Simulation summary

compound; space group; system; functional; remark; result
tetragonal WSi2 (tungsten silicide); I4/mmm; C11b-type, sheared along [110] on the (001) plane, remaining stresses relaxed to zero; r²SCAN; -; "distance between the Si-Si neighbours that the load stretches most (at 17.5% shear strain) 2.901 Å; distance between the Si-Si neighbours that the load stretches most (at 21% shear strain) 2.961 Å; distance between the Si-Si neighbours that the load stretches most (at 24.5% shear strain) 3.024 Å; distance between the Si-Si neighbours that the load stretches most (at 28% shear strain) 3.109 Å; distance between the Si-Si neighbours that the load stretches most (at 29.8% shear strain) 3.139 Å"
gaseous FeCpH(CO)2; -; name: dicarbonyl(cyclopentadienyl)hydridoiron; ωB97X-D3(BJ); -; "largest C-Fe-H angle 84 degrees; Cp-Fe-H angle 121 degrees"
perovskite BaTiO3 with 5 Hf for Ti in 8 formula units; -; one quasi-random cell, stress-free, space group Amm2; r2SCAN+rVV10; not checked against measurements; "share of O in the valence band edge 0.99; share of Ti in the conduction band edge 0.81; share of O in the conduction band edge 0.10; share of Hf in the conduction band edge 0.07"
aqueous cleavage of the Al-F bond of [AlF(H2O)4-F]⁺ by F⁻; -; 1 M etchant, 3 more waters treated explicitly, bond from the metal to the incoming group forms first; r2SCAN-D4/SMD//B3LYP-D4; "this method missed its lab check; the change with temperature is unreliable; ωB97M-V's barriers on metals are below measured ones"; log10 of the Eyring rate per bond in s⁻¹ (80 °C, 1 mol/L of etchant) 4.1